Within LAK, rhombohedral PbAt$_{2}$ in R-3m, rhombohedral is found to have an electron effective mass m* of 0.21 mₑ.

The (1 0 0) surface of tetragonal BaFe$_{2}$Si$_{2}$ in I4/mmm, tetragonal (film thickness 8.1 Å) was studied in DFT (LDA), where its DOS within ~0.2 eV of E$_{F}$ equals 0.936 states/eV per atom, its spin polarization around the Fermi energy equals -40.72 % and its largest local magnetic moment (spin contribution) equals 1.849 μB.

The Pd$_\text{Pt}$ defect in tetragonal Sc$_{3}$Pt$_{2}$Au in P4/mmm, tetragonal (site fraction 1/8) was studied in OFR2 (remark: doubtful: it includes the strain energy of another functional's geometry), where its substitutional energy equals 0.7 eV.

The (0 1 0) surface of monoclinic Sr$_{2}$NiGe$_{2}$ in C2/m, monoclinic (film thickness 8.6 Å) was studied in DFT-r2SCAN, where its DOS within ~0.2 eV of E$_{F}$ equals 0.540 states/eV per atom.

Within DFT (LDA), the (110) surface of Pb2SeTe in P4/nmm (9.4 Å film) is found to have an ionization potential (IP) of 4.6 eV.

Within DFT-r2SCAN, cubic RhInBi in F-43m, cubic is found to have a calculated band gap of 0.0 eV.

tetragonal VWO$_{5}$ in P4/n, tetragonal was studied in DFT-PBEsol, where its reflectance at 589 nm equals 19.21 %, its n at 589 nm equals 2.480, its extinction coefficient at 589 nm equals 0.409, its n at 193 nm equals 1.559 and its extinction coefficient at 193 nm equals 1.200.

Within mBJ, the neutral Va$_\text{B}$ defect in tetragonal AgBGeO$_{4}$ in I-4, tetragonal (periodic cell with 28 atoms) is found to have a net μ$_{spin}$ per cell of 3 μB and a largest local magnetic moment (spin contribution) of 0.400 μB.

monoclinic strontium metavanadate in C2/c, monoclinic was studied in DFT-PBEsol, where its E$_{f}$ equals -2.7 eV per atom.

Within LDA+U+SOC, the (0001) surface of PuCl3 in P63/m (8.3 Å film) (remark: doubtful: it includes the strain energy of another functional's geometry) is found to have a surface energy γ of 0.6 J m⁻².

Within DFT-HSE06, the (10-11) surface of HfCu2 in P6/mmm (11.2 Å film) is found to have an electron work function of 4.1 eV.

The Cu$_\text{Pt}$ defect (next to 8 Fe and 4 Pt) in orthorhombic Fe$_{5}$Pt$_{3}$ in Cmmm, orthorhombic (site fraction 1/12) was studied in r2SCAN+rVV10, where its substitutional energy equals 0.6 eV.